First-principles data

When the rhodium monosilicide(010) surface in Pnma is calculated with r2SCAN meta-GGA, the work function is 4.82 eV.

We ran HSE06 hybrid DFT on NaLuCl4 in Pbcn and found that its formation energy is -2.28 eV/atom.